| compound | space group | case | method | remark | result |
|---|---|---|---|---|---|
| Co3Mo2Si4 | Imm2, No. 44 | - | optPBE-vdW | - | DOS near EF (about ±0.2 eV) 0.794 states/eV per atom |
| CaMg4Pd2 | P42/mnm | (001) surface, 6.6 Å film | HSE06 | doubtful | DOS near EF (about ±0.2 eV) 0.459 states/eV per atom |
| ZnTa2O6 | Imm2 | Cl substituting for O (site 2 of 3), 1 in 24 | r2SCAN | - | a 5.619 Å; b-axis length 7.645 Å; c-axis lattice parameter 5.123 Å; ⟨dNN⟩ (dopant site, 2-fold coordination) 2.481 Å; volume change per atom 1.470 % |
| WP2 | Cmc21, No. 36 | substitutional lithium on the tungsten site, Li doping level: 12.5% | LDA | - | DOS near EF (about ±0.4 eV) 0.257 states/eV per atom |
| Zn2TiMg | - | (110)-oriented film, approximately 9 Å thick, with Cd on the outermost Mg sites | LDA | - | DOS near EF (about ±0.2 eV) 0.721 states/eV per atom |
| RbSO2H | C2/m, No. 12 | substitutional fluorine on the oxygen site (site 2 of 3), substituted fraction x = 1/16 | mBEEF | - | M_tot per cell 1.001 μ_B; maximum local spin moment 0.228 μ_B |
| ZnMg11Ba | P-1, No. 2 | - | r2SCAN+rVV10 | - | DOS near EF (about ±0.4 eV) 0.427 states/eV per atom |
| Mg3Zn4S7 | Cm | neutral Zn vacancy (site 2 of 4), 42-atom cell, from the pure elements | r2SCAN | - | defect formation enthalpy ΔHf 4.93 eV |
| Pd3ScCa2 | - | (101)-oriented film, thickness ≈ 10 Å, indices referred to the ordered cell, La substituted for the outermost Ca | HSE06 | - | computed band gap 0.00 eV |
| AuPdLaGe2 | - | (100)-oriented film, thickness ≈ 9 Å, indices referred to the ordered cell, Cu substituted for the outermost Au | r2SCAN | - | vacuum work function 3.98 eV |
| MnIr2Al4 | R-3m | (0001) surface, 13.4 Å film | r2SCAN | - | vacuum work function 4.14 eV |
| In4Ga2AlP7 | R3m | neutral P vacancy (site 3 of 7), 42-atom cell, from the pure elements | PBEsol | doubtful | defect formation enthalpy ΔHf 2.26 eV |